Calculated properties

[PBEsol] TiGe2O6 (001) surface (space group C2), 5.8 Å thick film: surface energy γ = 1.4 J m-2